First-principles data

Compound  Case  Method  Remark  O–Ir bond length [Å]  Distance from surface O to the bonded Al atom of the adsorbate [Å]
Ir(111) with a quarter monolayer of O adsorbed at fcc hollows in a (2×2) pattern  surface O atom (bonded to 3 Ir, and to Al of the adsorbate; 0.1 Å above the adsorbate-free surface's top heavy atom) beside intact adsorbed AlEt3, surface concentration Γ = 0.98 nm⁻²  r2SCAN+rVV10  at best metastable, as a reacted form is lower  2.10  1.86